Relaxed structures from a DFT study of these cases:
- B on C's site with added H near the interface of SiO2 on 4H-SiC(11-20)
- B on C's site near the interface of SiO2 on 4H-SiC(11-20)

They can include metastable forms and reference structures, such as a clean host or a free molecule. Learned potentials proposed many of the starting structures, and made any amorphous part.

A periodic cell (BC79H5O57Si106, charge +1, net moment 1 μB), relaxed in r2SCAN:
248
Lattice="10.6618 0 0 0 10.0772 0 0.455 0.5969 26.1351" pbc="T T T"
C 8.094 2.122 0.516
Si 2.795 0.167 0.612
C 2.814 2.088 0.58
C 6.409 9.528 0.608
Si 8.11 0.221 0.705
Si 4.561 5.198 0.709
C 4.541 7.087 0.654
C 10.04 7.231 0.737
Si 6.333 7.632 0.654
Si 1.01 2.644 0.761
Si 6.32 2.733 0.759
C 0.922 4.54 0.771
C 6.326 4.605 0.807
Si 9.91 5.362 0.774
C 1.077 9.524 0.75
Si 1.165 7.678 0.88
Si 9.01 2.739 2.127
Si 0.115 0.182 2.216
Si 5.438 0.16 2.152
Si 3.687 2.678 2.176
C 3.674 4.561 2.233
C 7.259 7.117 2.216
Si 3.709 7.722 2.24
Si 9.035 7.78 2.226
C 3.664 9.626 2.188
C 9.004 9.668 2.223
C 5.452 2.048 2.252
C 0.109 2.065 2.256
C 9.016 4.629 2.261
Si 1.901 5.172 2.278
Si 7.238 5.233 2.297
C 1.972 7.042 2.366
Si 2.791 0.177 3.738
Si 8.117 0.204 3.75
C 2.783 2.069 3.735
C 8.123 2.097 3.716
C 6.346 9.625 3.72
Si 1.002 2.69 3.785
Si 6.341 2.691 3.774
C 1.005 4.571 3.812
C 6.338 4.581 3.808
Si 4.566 5.209 3.772
Si 9.899 5.222 3.796
C 4.601 7.108 3.767
C 9.904 7.124 3.778
Si 1.024 7.729 3.814
Si 6.368 7.741 3.756
C 1.017 9.618 3.758
Si 0.122 0.177 5.299
Si 5.453 0.175 5.276
C 0.117 2.067 5.321
C 5.453 2.068 5.312
Si 3.674 2.692 5.283
Si 9.006 2.702 5.283
C 3.676 4.582 5.314
C 9.007 4.588 5.327
Si 1.902 5.213 5.329
Si 7.232 5.217 5.327
C 1.911 7.107 5.341
C 7.242 7.113 5.306
Si 3.688 7.733 5.294
Si 9.013 7.743 5.308
C 3.678 9.621 5.285
C 9.003 9.633 5.295
Si 2.789 0.176 6.824
Si 8.117 0.181 6.833
C 2.785 2.071 6.829
C 8.115 2.075 6.835
Si 6.339 2.696 6.848
Si 4.568 5.215 6.846
C 4.574 7.108 6.828
C 9.902 7.114 6.849
Si 6.347 7.736 6.835
C 1.01 9.624 6.845
C 6.341 9.624 6.829
Si 1.007 2.695 6.853
C 1.011 4.583 6.869
C 6.342 4.584 6.866
Si 9.899 5.219 6.854
Si 1.017 7.736 6.858
C 5.449 2.071 8.396
C 10.776 2.073 8.402
Si 3.671 2.696 8.366
Si 9.002 2.698 8.377
C 3.679 4.582 8.392
C 9.008 4.585 8.393
Si 1.904 5.216 8.397
Si 7.234 5.218 8.392
C 1.909 7.111 8.391
C 7.236 7.111 8.381
Si 3.686 7.732 8.354
Si 9.009 7.737 8.378
C 3.676 9.621 8.368
C 9.003 9.626 8.378
Si 5.452 10.252 8.371
Si 10.779 10.257 8.381
C 2.771 2.067 9.895
C 8.112 2.072 9.929
Si 1.001 2.7 9.94
Si 6.337 2.696 9.933
C 1.016 4.583 9.943
C 6.35 4.585 9.946
Si 4.568 5.211 9.928
Si 9.906 5.217 9.917
C 4.576 7.106 9.879
C 9.909 7.109 9.909
Si 1.009 7.737 9.912
Si 6.358 7.735 9.915
C 1.003 9.629 9.924
C 6.341 9.623 9.921
Si 2.775 10.26 9.896
Si 8.119 10.252 9.916
Si 3.651 2.667 11.427
C 1.885 7.111 11.44
Si 3.639 7.756 11.371
C 3.659 9.637 11.434
Si 5.435 10.253 11.449
C 5.435 2.065 11.487
C 10.771 2.084 11.518
Si 9.001 2.697 11.46
C 3.672 4.541 11.468
C 9.033 4.582 11.467
Si 1.914 5.217 11.475
Si 7.262 5.202 11.472
C 7.302 7.119 11.456
Si 9.068 7.74 11.456
C 9.011 9.628 11.456
Si 10.786 10.262 11.473
H 5.466 6.457 12.267
C 2.733 2.024 12.928
B 4.633 7.023 12.859
C 8.087 2.048 13.01
Si 6.332 2.67 13.027
C 6.362 4.537 13.047
Si 9.947 5.235 12.985
C 9.958 7.117 13.018
Si 1.08 7.742 13.014
Si 6.468 7.81 12.997
C 1.001 9.619 13.018
C 6.324 9.667 12.998
Si 2.766 10.223 12.985
Si 8.112 10.24 12.993
Si 1.012 2.729 13.068
C 1.078 4.625 13.06
Si 4.539 5.044 13.061
Si 3.532 2.552 14.472
Si 8.974 2.739 14.46
C 9.033 4.616 14.495
Si 7.28 5.289 14.514
C 2.096 7.205 14.549
C 7.278 7.157 14.539
Si 3.906 7.633 14.48
C 3.731 9.518 14.504
C 8.995 9.56 14.481
Si 10.707 10.222 14.523
C 5.35 2.014 14.619
C 10.719 2.04 14.6
C 3.689 4.435 14.65
Si 1.979 5.315 14.619
Si 9.041 7.702 14.553
Si 5.49 10.197 14.607
H 8.508 9.945 15.385
H 2.866 1.985 15.66
O 0.954 5.058 15.848
O 4.774 7.257 15.837
O 3.075 9.474 15.802
O 5.504 2.668 15.882
O 6.418 4.986 15.872
Si 10.008 5.313 15.943
O 9.722 6.929 15.875
O 6.224 9.448 15.864
O 0.576 9.478 15.877
O 8.445 2.337 15.974
O 0.331 2.435 16.004
Si 4.974 4.267 16.028
Si 6.325 7.801 16.031
Si 1.782 8.405 15.982
Si 9.673 2.797 16.967
O 9.589 4.418 17.237
O 1.668 7.604 17.36
O 4.348 4.581 17.457
O 6.988 7.457 17.463
O 9.666 2.044 18.356
Si 4.559 4.261 19.028
Si 1.743 7.782 18.97
Si 7.188 8.108 18.956
O 8.626 8.865 18.993
O 5.87 9.035 19.142
O 3.324 8.023 19.215
O 3.993 2.799 19.311
O 6.132 4.297 19.364
O 0.646 8.91 19.366
O 3.729 10.418 19.623
O 1.411 6.456 19.843
Si 9.316 2.096 19.936
O 3.766 5.321 19.919
Si 4.423 9.007 19.862
Si 9.852 9.197 20.025
O 7.764 2.425 20.178
O 7.21 7.069 20.18
Si 3.297 1.72 20.262
O 1.705 1.964 20.253
O 9.706 0.65 20.489
O 10.174 3.204 20.731
Si 6.877 3.675 20.667
Si 2.474 5.691 20.813
Si 0.994 2.961 21.312
O 1.764 4.377 21.404
O 7.743 4.841 21.351
O 9.734 8.376 21.399
O 4.617 8.626 21.416
Si 7.182 6.326 21.62
O 5.785 3.234 21.748
O 3.705 1.758 21.82
O 3.019 6.606 22.037
O 5.661 6.334 22.187
Si 4.418 7.353 22.396
Si 4.992 2.194 22.676
O 1.004 2.286 22.792
O 8.12 6.98 22.762
Si 8.992 8.338 22.828
O 5.902 0.913 22.981
O 7.994 9.567 23.128
Si 7.194 0.655 23.916
O 8.075 2.023 23.922
O 4.416 7.893 23.913
O 4.533 2.894 24.044
O 10.035 3.776 24.043
O 10.139 8.274 23.972
Si 0.85 3.13 24.161
O 2.216 4.019 24.336
O 7.581 4.561 24.43
Si 8.637 3.305 24.736
Si 3.631 3.67 25.117
Si 3.956 8.358 25.376
Si 10.297 8.984 25.405
O 6.471 10.473 25.375
O 4.308 5.1 25.525
Si 7.759 5.8 25.494
O 7.44 7.425 25.461
O 0.963 9.962 25.526
O 3.865 9.998 25.476
O 9.143 10.119 25.522
O 0.748 2.454 25.636
H 6.005 2.883 25.735
O 9.368 5.657 25.674
O 2.467 7.75 25.7
H 1.904 5.533 26.035

A periodic cell (BC79H5O57Si106, charge +2), relaxed in r2SCAN:
248
Lattice="10.6618 0 0 0 10.0772 0 0.455 0.5969 26.1351" pbc="T T T"
C 8.088 2.126 0.515
Si 2.795 0.177 0.606
C 2.809 2.094 0.577
Si 6.329 7.632 0.649
C 6.402 9.532 0.6
Si 8.111 0.229 0.704
Si 4.554 5.202 0.702
C 4.535 7.092 0.653
C 10.035 7.234 0.738
C 1.071 9.529 0.744
Si 1.005 2.647 0.752
Si 6.315 2.738 0.753
C 0.916 4.544 0.769
C 6.32 4.609 0.803
Si 9.903 5.363 0.77
Si 1.159 7.674 0.88
Si 9.005 2.74 2.124
Si 0.11 0.184 2.222
Si 5.436 0.166 2.151
C 5.447 2.052 2.25
Si 3.682 2.683 2.171
C 3.668 4.566 2.232
C 7.256 7.12 2.215
Si 3.708 7.726 2.237
Si 9.031 7.781 2.227
C 3.66 9.63 2.185
C 8.999 9.67 2.225
C 0.105 2.067 2.253
C 9.011 4.631 2.26
Si 1.894 5.174 2.273
Si 7.231 5.234 2.292
C 1.97 7.046 2.366
Si 2.791 0.181 3.739
C 2.781 2.071 3.735
C 8.119 2.098 3.716
C 6.343 9.626 3.717
Si 8.113 0.207 3.753
Si 1.001 2.692 3.783
Si 6.337 2.694 3.772
C 1.002 4.572 3.812
C 6.334 4.583 3.807
Si 4.562 5.212 3.769
Si 9.895 5.223 3.794
C 4.598 7.11 3.766
C 9.902 7.124 3.777
Si 1.023 7.73 3.817
Si 6.365 7.742 3.756
C 1.016 9.62 3.756
Si 0.121 0.18 5.302
Si 5.452 0.177 5.278
C 0.115 2.068 5.32
C 5.451 2.069 5.312
Si 3.673 2.695 5.282
Si 9.005 2.704 5.282
C 3.674 4.583 5.314
C 9.005 4.589 5.327
Si 1.901 5.215 5.328
Si 7.229 5.219 5.325
C 1.91 7.108 5.341
C 7.241 7.114 5.305
Si 3.688 7.734 5.296
Si 9.011 7.743 5.31
C 3.678 9.622 5.285
C 9.003 9.633 5.294
Si 2.789 0.177 6.827
Si 8.116 0.181 6.835
C 2.785 2.071 6.83
C 8.115 2.074 6.835
Si 6.34 2.697 6.846
Si 4.568 5.217 6.845
C 4.575 7.109 6.827
C 9.903 7.114 6.848
Si 6.347 7.736 6.837
C 1.012 9.624 6.843
C 6.343 9.624 6.827
Si 1.009 2.697 6.852
C 1.011 4.583 6.869
C 6.341 4.584 6.866
Si 9.899 5.22 6.853
Si 1.018 7.736 6.859
C 5.45 2.07 8.395
C 10.776 2.072 8.402
Si 3.673 2.697 8.365
Si 9.004 2.699 8.376
C 3.681 4.582 8.392
C 9.009 4.584 8.393
Si 1.907 5.218 8.396
Si 7.236 5.219 8.391
C 1.911 7.111 8.39
C 7.238 7.111 8.38
Si 3.687 7.732 8.356
Si 9.01 7.737 8.379
C 3.678 9.622 8.368
C 9.005 9.625 8.377
Si 5.453 10.253 8.373
Si 10.779 10.258 8.382
C 2.773 2.067 9.894
C 8.115 2.07 9.928
Si 1.004 2.701 9.938
Si 6.341 2.697 9.931
C 1.018 4.583 9.943
C 6.352 4.585 9.946
Si 4.572 5.212 9.928
Si 9.909 5.218 9.917
C 4.579 7.106 9.879
C 9.911 7.109 9.909
Si 1.011 7.736 9.913
Si 6.36 7.735 9.915
C 1.005 9.628 9.923
C 6.344 9.622 9.92
Si 2.777 10.261 9.898
Si 8.121 10.252 9.917
Si 3.655 2.667 11.427
C 1.888 7.111 11.44
Si 3.641 7.757 11.371
C 3.662 9.636 11.434
C 5.438 2.064 11.486
C 10.774 2.083 11.519
Si 9.004 2.697 11.458
C 3.675 4.542 11.468
C 9.036 4.581 11.467
Si 1.917 5.218 11.476
Si 7.265 5.201 11.473
C 7.304 7.118 11.455
Si 9.072 7.74 11.458
C 9.014 9.627 11.455
Si 5.438 10.252 11.45
Si 10.789 10.261 11.475
H 5.469 6.456 12.271
C 2.737 2.022 12.931
B 4.632 7.021 12.86
C 8.09 2.045 13.011
Si 6.336 2.669 13.026
C 6.366 4.535 13.047
Si 9.951 5.235 12.988
C 9.96 7.118 13.018
Si 1.085 7.741 13.017
Si 6.478 7.81 12.998
C 1.004 9.618 13.018
C 6.326 9.664 12.998
Si 2.771 10.221 12.988
Si 8.118 10.239 12.995
Si 1.015 2.73 13.067
C 1.082 4.624 13.061
Si 4.545 5.039 13.067
Si 3.534 2.551 14.477
Si 8.976 2.74 14.463
C 9.038 4.616 14.496
Si 7.286 5.287 14.517
C 7.279 7.155 14.539
Si 3.911 7.628 14.488
C 3.733 9.517 14.508
C 8.998 9.56 14.483
Si 10.714 10.22 14.526
C 5.354 2.01 14.626
C 10.724 2.039 14.604
Si 1.985 5.314 14.623
C 2.1 7.205 14.551
Si 9.047 7.7 14.557
Si 5.498 10.194 14.614
C 3.694 4.432 14.652
H 8.514 9.948 15.388
H 2.868 1.982 15.664
O 0.958 5.055 15.849
O 4.779 7.253 15.841
O 3.08 9.475 15.802
O 5.514 2.666 15.881
O 6.423 4.982 15.871
Si 10.013 5.311 15.948
O 9.727 6.927 15.874
O 6.231 9.444 15.867
O 0.581 9.478 15.878
O 8.448 2.334 15.973
O 0.332 2.432 16.001
Si 4.979 4.266 16.036
Si 6.33 7.797 16.04
Si 1.785 8.404 15.991
Si 9.673 2.793 16.973
O 9.592 4.415 17.238
O 1.67 7.6 17.363
O 4.349 4.58 17.459
O 6.997 7.448 17.465
O 9.667 2.036 18.356
Si 4.558 4.263 19.034
Si 1.744 7.78 18.976
Si 7.192 8.102 18.96
O 8.628 8.862 18.992
O 5.872 9.026 19.137
O 3.323 8.025 19.215
O 3.983 2.805 19.313
O 6.132 4.295 19.364
O 0.646 8.909 19.366
O 3.742 10.42 19.621
O 1.411 6.454 19.847
Si 9.315 2.092 19.938
O 3.771 5.33 19.92
Si 4.426 9.006 19.861
Si 9.853 9.195 20.024
O 7.763 2.421 20.177
O 7.214 7.066 20.187
Si 3.294 1.717 20.26
O 1.701 1.953 20.251
O 9.704 0.646 20.494
O 10.174 3.203 20.727
Si 6.877 3.671 20.666
Si 2.475 5.689 20.815
Si 0.994 2.957 21.305
O 1.771 4.369 21.401
O 7.742 4.835 21.357
O 9.732 8.372 21.399
O 4.62 8.623 21.415
Si 7.183 6.32 21.625
O 5.785 3.229 21.748
O 3.696 1.758 21.821
O 3.019 6.602 22.042
O 5.663 6.331 22.195
Si 4.418 7.35 22.393
Si 4.985 2.193 22.67
O 0.998 2.285 22.79
O 8.121 6.973 22.77
Si 8.99 8.333 22.824
O 5.891 0.909 22.982
O 7.992 9.561 23.136
Si 7.187 0.653 23.906
O 8.07 2.019 23.924
O 4.415 7.895 23.912
O 4.531 2.893 24.044
O 10.029 3.781 24.043
O 10.138 8.274 23.973
Si 0.844 3.132 24.153
O 2.208 4.024 24.337
O 7.573 4.56 24.429
Si 8.631 3.306 24.725
Si 3.626 3.675 25.106
Si 3.951 8.362 25.368
Si 10.29 8.98 25.402
O 6.47 10.478 25.377
O 4.301 5.105 25.523
Si 7.753 5.803 25.484
O 7.436 7.429 25.46
O 0.958 9.969 25.537
O 3.859 10.002 25.474
O 9.148 10.124 25.527
O 0.742 2.456 25.631
H 6.002 2.88 25.731
O 9.361 5.663 25.671
O 2.459 7.758 25.699
H 1.896 5.536 26.031

A periodic cell (BC79H5O57Si106, charge +2), relaxed in r2SCAN:
248
Lattice="10.6618 0 0 0 10.0772 0 0.455 0.5969 26.1351" pbc="T T T"
C 8.103 2.129 0.515
Si 2.807 0.178 0.607
C 2.823 2.096 0.579
Si 6.343 7.638 0.649
C 6.42 9.535 0.603
Si 8.121 0.23 0.702
Si 4.571 5.204 0.703
C 4.552 7.094 0.652
C 10.05 7.236 0.738
C 1.086 9.532 0.746
Si 1.019 2.65 0.756
Si 6.33 2.74 0.754
C 0.932 4.546 0.769
C 6.336 4.612 0.803
Si 9.92 5.367 0.77
Si 1.174 7.68 0.879
Si 5.449 0.167 2.147
Si 9.019 2.744 2.121
Si 0.123 0.187 2.217
Si 3.697 2.686 2.17
C 3.684 4.569 2.231
C 7.271 7.123 2.214
Si 3.721 7.729 2.235
Si 9.046 7.786 2.224
C 3.675 9.633 2.186
C 9.014 9.674 2.223
C 0.119 2.071 2.255
C 5.461 2.055 2.25
C 9.027 4.635 2.26
Si 1.911 5.178 2.273
Si 7.248 5.238 2.292
C 1.984 7.05 2.368
Si 2.802 0.184 3.732
Si 8.127 0.211 3.747
C 2.794 2.076 3.733
C 8.134 2.103 3.715
Si 6.38 7.748 3.75
C 6.357 9.631 3.717
Si 1.013 2.696 3.78
Si 6.352 2.698 3.768
C 1.016 4.577 3.811
C 6.349 4.588 3.805
Si 4.577 5.215 3.766
Si 9.909 5.228 3.793
C 4.613 7.115 3.765
C 9.916 7.129 3.78
Si 1.035 7.735 3.812
C 1.029 9.624 3.758
Si 0.133 0.184 5.295
Si 5.466 0.183 5.27
C 0.128 2.073 5.32
C 5.463 2.075 5.311
Si 3.686 2.699 5.276
Si 9.016 2.709 5.278
C 3.686 4.588 5.312
C 9.017 4.595 5.327
Si 1.913 5.217 5.324
Si 7.242 5.224 5.322
C 1.925 7.112 5.345
C 7.255 7.12 5.304
Si 3.701 7.74 5.284
Si 9.025 7.749 5.304
C 3.69 9.628 5.282
C 9.014 9.639 5.296
Si 2.799 0.186 6.813
Si 8.129 0.188 6.829
C 2.795 2.079 6.829
C 8.125 2.081 6.835
Si 1.017 2.7 6.848
Si 6.349 2.703 6.842
Si 4.578 5.221 6.838
C 4.59 7.116 6.822
Si 6.365 7.745 6.827
C 1.023 9.629 6.846
C 6.354 9.631 6.829
C 1.019 4.588 6.869
C 6.351 4.591 6.864
Si 9.907 5.223 6.851
C 9.917 7.12 6.853
Si 1.027 7.742 6.853
Si 3.698 7.746 8.326
C 5.457 2.08 8.395
C 10.783 2.072 8.401
Si 3.681 2.706 8.358
Si 9.008 2.703 8.375
C 3.686 4.592 8.392
C 9.014 4.592 8.394
Si 1.911 5.214 8.39
Si 7.24 5.222 8.387
C 1.927 7.114 8.403
C 7.26 7.117 8.379
Si 9.034 7.745 8.378
C 3.686 9.632 8.364
C 9.015 9.631 8.383
Si 5.465 10.264 8.362
Si 10.788 10.26 8.373
C 4.604 7.11 9.843
C 2.779 2.087 9.897
C 8.115 2.08 9.929
Si 0.997 2.692 9.936
Si 6.343 2.707 9.928
C 1.004 4.575 9.932
C 6.348 4.595 9.943
Si 4.574 5.212 9.922
Si 9.898 5.218 9.921
C 9.943 7.117 9.936
Si 6.392 7.745 9.902
Si 1.038 7.757 9.899
C 1.022 9.632 9.937
C 6.348 9.633 9.921
Si 2.786 10.284 9.875
Si 8.128 10.263 9.914
Si 3.824 7.851 11.307
Si 3.658 2.675 11.437
C 7.293 7.119 11.446
C 3.673 9.675 11.425
C 5.439 2.091 11.492
C 10.764 2.084 11.516
Si 8.993 2.706 11.463
C 3.664 4.577 11.476
C 9.017 4.592 11.468
Si 1.871 5.138 11.468
Si 7.238 5.224 11.471
C 1.875 7.071 11.51
Si 9.054 7.749 11.463
C 9.009 9.634 11.463
Si 5.47 10.284 11.455
Si 10.774 10.267 11.469
H 2.748 6.93 12.223
C 2.721 2.024 12.927
B 4.642 7.118 12.889
C 8.08 2.072 13.01
Si 6.32 2.691 13.047
C 6.349 4.592 13.044
Si 9.915 5.229 12.992
C 9.917 7.115 13.031
Si 6.448 7.785 12.989
C 0.983 9.619 13.021
C 6.341 9.671 12.997
Si 2.738 10.223 12.963
Si 8.112 10.253 13.002
Si 0.991 2.713 13.074
C 1.05 4.606 13.064
Si 4.533 5.087 13.079
Si 0.992 7.756 13.067
Si 3.533 2.545 14.475
Si 8.958 2.746 14.47
C 9.014 4.621 14.507
Si 7.267 5.303 14.53
C 3.732 9.546 14.481
C 8.997 9.565 14.5
Si 10.696 10.243 14.534
C 5.337 2.021 14.598
C 10.704 2.049 14.609
C 3.676 4.439 14.649
Si 1.94 5.269 14.632
C 2.018 7.165 14.572
C 7.271 7.163 14.554
Si 3.83 7.555 14.567
Si 9.016 7.706 14.578
Si 5.504 10.198 14.592
H 8.506 9.955 15.401
H 2.845 1.979 15.653
O 3.136 9.303 15.739
O 5.461 2.651 15.898
O 0.927 5.016 15.863
O 6.401 4.974 15.872
O 9.738 6.934 15.882
O 4.763 7.212 15.864
O 6.184 9.435 15.865
O 0.637 9.533 15.88
O 8.425 2.333 15.977
O 0.312 2.427 16.017
Si 4.964 4.245 16.049
Si 9.987 5.306 15.961
Si 6.316 7.79 16.042
Si 1.707 8.338 15.988
Si 9.65 2.788 16.982
O 9.556 4.412 17.247
O 1.651 7.582 17.377
O 4.331 4.586 17.465
O 6.988 7.453 17.465
O 9.652 2.032 18.363
Si 4.548 4.27 19.04
Si 1.737 7.786 18.996
Si 7.189 8.103 18.965
O 8.625 8.862 18.988
O 5.868 9.027 19.137
O 3.317 8.042 19.198
O 3.963 2.818 19.323
O 6.124 4.295 19.36
O 0.638 8.917 19.36
O 3.749 10.43 19.616
Si 9.306 2.093 19.948
O 3.768 5.346 19.922
O 1.409 6.465 19.87
Si 4.423 9.012 19.863
Si 9.844 9.197 20.03
O 7.755 2.424 20.181
O 7.215 7.066 20.186
Si 3.292 1.719 20.271
O 1.696 1.94 20.262
O 9.692 0.646 20.5
O 10.173 3.2 20.732
Si 6.869 3.675 20.667
Si 2.476 5.688 20.83
Si 0.992 2.95 21.314
O 1.773 4.362 21.396
O 7.74 4.837 21.352
O 9.735 8.367 21.398
O 4.606 8.62 21.413
Si 7.186 6.322 21.628
O 5.772 3.237 21.744
O 3.702 1.75 21.828
O 3.02 6.598 22.057
O 5.664 6.335 22.19
Si 4.42 7.351 22.401
Si 4.992 2.191 22.675
O 1.004 2.282 22.797
O 8.125 6.976 22.768
Si 8.997 8.334 22.83
O 5.909 0.914 22.976
O 8.002 9.566 23.131
Si 7.201 0.658 23.91
O 8.083 2.025 23.921
O 4.428 7.9 23.914
O 4.54 2.892 24.047
O 10.043 3.783 24.043
O 10.149 8.275 23.972
Si 0.856 3.133 24.16
O 2.223 4.021 24.335
O 7.588 4.565 24.428
Si 8.644 3.309 24.729
Si 3.639 3.676 25.112
Si 3.966 8.366 25.373
Si 10.305 8.985 25.403
O 6.48 10.475 25.373
O 4.316 5.106 25.523
Si 7.768 5.806 25.488
O 7.452 7.432 25.459
O 0.975 9.967 25.532
O 3.874 10.005 25.475
O 9.161 10.127 25.522
O 0.755 2.458 25.637
H 6.012 2.884 25.733
O 9.377 5.665 25.671
O 2.477 7.757 25.701
H 1.914 5.538 26.032

A periodic cell (BC79H5O57Si106, charge +3, net moment 1 μB), relaxed in r2SCAN:
248
Lattice="10.6618 0 0 0 10.0772 0 0.455 0.5969 26.1351" pbc="T T T"
C 8.103 2.129 0.511
Si 2.838 0.204 0.595
C 2.828 2.107 0.575
C 4.548 7.097 0.645
Si 6.344 7.636 0.646
C 6.43 9.531 0.593
Si 8.123 0.239 0.703
Si 1.021 2.642 0.739
Si 6.329 2.741 0.746
Si 4.572 5.205 0.69
C 10.037 7.23 0.739
C 1.078 9.573 0.704
C 0.927 4.543 0.759
C 6.334 4.613 0.793
Si 9.907 5.343 0.769
Si 1.153 7.612 0.873
Si 5.455 0.169 2.145
Si 9.011 2.732 2.118
C 0.125 2.051 2.24
C 5.462 2.056 2.244
Si 3.699 2.69 2.171
C 3.682 4.576 2.219
C 7.262 7.116 2.213
Si 3.728 7.734 2.229
Si 9.027 7.777 2.24
C 3.673 9.635 2.176
C 9.006 9.663 2.226
Si 0.1 0.167 2.258
C 9.023 4.624 2.256
Si 1.907 5.167 2.265
Si 7.24 5.231 2.288
C 1.981 7.065 2.362
Si 2.804 0.185 3.733
C 2.795 2.075 3.728
C 8.133 2.097 3.711
C 6.352 9.628 3.715
Si 8.118 0.208 3.758
Si 1.017 2.688 3.78
Si 6.349 2.696 3.77
C 1.011 4.575 3.797
C 6.344 4.585 3.799
Si 4.575 5.216 3.759
Si 9.902 5.22 3.793
C 4.605 7.115 3.76
C 9.91 7.124 3.775
Si 1.026 7.73 3.823
Si 6.373 7.744 3.754
C 1.028 9.618 3.76
Si 0.127 0.182 5.306
Si 5.461 0.181 5.276
C 0.126 2.071 5.313
C 5.462 2.072 5.308
Si 3.686 2.697 5.279
Si 9.013 2.706 5.282
C 3.681 4.585 5.292
C 9.011 4.591 5.32
Si 1.909 5.214 5.321
Si 7.238 5.221 5.322
C 1.918 7.109 5.337
C 7.247 7.117 5.303
Si 3.694 7.739 5.289
Si 9.016 7.745 5.31
C 3.686 9.626 5.28
C 9.011 9.635 5.295
Si 2.795 0.182 6.822
Si 8.123 0.186 6.835
C 2.792 2.073 6.824
C 8.124 2.078 6.832
Si 6.348 2.7 6.846
Si 4.575 5.222 6.815
Si 9.901 5.223 6.849
C 4.58 7.115 6.824
C 9.907 7.118 6.847
Si 6.354 7.742 6.833
C 1.019 9.627 6.844
C 6.349 9.629 6.829
Si 1.015 2.699 6.851
C 1.011 4.586 6.855
C 6.345 4.589 6.858
Si 1.02 7.739 6.855
C 3.673 4.582 8.339
Si 3.686 7.744 8.349
C 5.458 2.077 8.397
C 10.785 2.076 8.399
Si 3.681 2.697 8.358
Si 9.009 2.702 8.377
C 9.006 4.589 8.384
Si 1.899 5.223 8.38
Si 7.239 5.224 8.386
C 1.914 7.116 8.389
C 7.243 7.117 8.378
Si 9.016 7.744 8.377
C 3.684 9.63 8.37
C 9.011 9.631 8.38
Si 5.461 10.259 8.373
Si 10.786 10.262 8.38
Si 4.584 5.22 9.827
C 2.788 2.085 9.905
C 8.122 2.078 9.93
Si 1.005 2.703 9.94
Si 6.349 2.701 9.937
C 0.991 4.586 9.918
C 6.348 4.591 9.942
Si 9.888 5.224 9.912
C 4.585 7.107 9.874
C 9.914 7.117 9.914
Si 1.018 7.748 9.91
Si 6.365 7.741 9.915
C 1.014 9.638 9.928
C 6.347 9.63 9.925
Si 2.788 10.269 9.901
Si 8.127 10.259 9.919
C 3.604 4.548 11.309
Si 3.683 2.668 11.445
Si 1.855 5.229 11.442
C 1.903 7.116 11.446
C 7.296 7.119 11.45
Si 3.671 7.756 11.386
C 3.678 9.639 11.447
C 5.457 2.083 11.505
C 10.78 2.092 11.521
Si 9.006 2.706 11.465
C 9.023 4.593 11.47
Si 7.247 5.23 11.478
Si 9.066 7.748 11.46
C 9.017 9.634 11.461
Si 5.459 10.26 11.465
Si 10.789 10.269 11.473
H 4.067 5.387 11.896
C 2.752 2.043 12.941
B 4.662 7.063 12.915
C 8.104 2.059 13.015
Si 9.949 5.243 12.989
C 9.96 7.125 13.016
Si 1.079 7.747 13.015
Si 6.464 7.781 12.992
C 1.006 9.625 13.018
C 6.342 9.662 13.009
Si 2.763 10.232 12.98
Si 8.124 10.244 13.004
Si 1.022 2.733 13.07
Si 6.349 2.671 13.064
C 1.091 4.629 13.057
C 6.416 4.557 13.08
Si 4.742 5.19 13.422
Si 3.565 2.539 14.495
Si 8.991 2.741 14.47
C 9.07 4.617 14.512
C 3.735 9.566 14.515
C 9.013 9.568 14.495
Si 10.724 10.236 14.528
C 5.372 2.02 14.625
C 10.735 2.049 14.612
Si 1.977 5.312 14.633
Si 7.344 5.301 14.566
C 2.053 7.196 14.57
C 7.303 7.161 14.558
Si 3.845 7.653 14.553
Si 9.062 7.709 14.566
Si 5.512 10.204 14.614
C 3.706 4.429 14.718
H 8.528 9.954 15.401
H 2.868 1.984 15.671
O 4.784 7.249 15.845
O 3.118 9.374 15.798
O 5.509 2.633 15.934
O 0.977 5.023 15.866
O 6.436 4.97 15.886
O 9.767 6.932 15.876
O 6.224 9.449 15.874
O 0.62 9.522 15.887
O 8.453 2.342 15.977
O 0.338 2.427 16.014
Si 10.038 5.311 15.968
Si 6.339 7.805 16.046
Si 1.734 8.365 16
Si 5.017 4.216 16.115
Si 9.677 2.793 16.983
O 9.599 4.416 17.251
O 1.658 7.582 17.378
O 4.37 4.593 17.507
O 7.003 7.451 17.47
O 9.663 2.031 18.362
Si 1.755 7.776 18.993
Si 7.203 8.104 18.967
O 8.642 8.858 18.995
Si 4.575 4.261 19.08
O 5.883 9.03 19.142
O 3.34 8.01 19.202
O 4.026 2.789 19.33
O 6.15 4.312 19.394
O 0.664 8.914 19.371
O 3.727 10.406 19.621
Si 9.318 2.087 19.945
O 1.418 6.459 19.872
Si 4.433 9 19.857
O 3.77 5.312 19.965
Si 9.867 9.195 20.025
O 1.716 1.974 20.243
O 7.767 2.416 20.195
O 7.226 7.068 20.195
Si 3.304 1.71 20.262
O 9.714 0.643 20.502
O 10.176 3.2 20.732
Si 6.895 3.672 20.688
Si 2.472 5.688 20.847
Si 0.998 2.959 21.305
O 1.755 4.378 21.434
O 7.762 4.834 21.379
O 9.754 8.367 21.4
O 4.623 8.617 21.412
Si 7.196 6.319 21.631
O 3.703 1.746 21.825
O 5.794 3.234 21.764
O 3.023 6.603 22.069
O 5.676 6.331 22.203
Si 4.43 7.348 22.392
Si 4.994 2.184 22.667
O 1.007 2.274 22.788
O 8.132 6.977 22.779
Si 9.005 8.331 22.818
O 5.903 0.899 22.971
O 8.024 9.566 23.149
Si 7.197 0.656 23.895
O 8.082 2.021 23.918
O 4.433 7.902 23.912
O 4.54 2.874 24.049
O 10.16 8.27 23.974
Si 0.861 3.132 24.141
O 10.048 3.784 24.05
O 2.221 4.026 24.335
O 7.589 4.562 24.424
Si 8.644 3.307 24.716
Si 3.644 3.681 25.094
Si 3.977 8.369 25.362
Si 10.266 8.949 25.409
O 6.488 10.472 25.368
O 4.315 5.111 25.51
Si 7.766 5.808 25.474
O 7.46 7.438 25.459
O 3.866 10.008 25.467
O 9.216 10.161 25.53
O 0.771 2.438 25.617
O 1.002 9.941 25.574
H 6.017 2.879 25.724
O 9.377 5.678 25.66
O 2.467 7.777 25.688
H 1.903 5.524 26.013
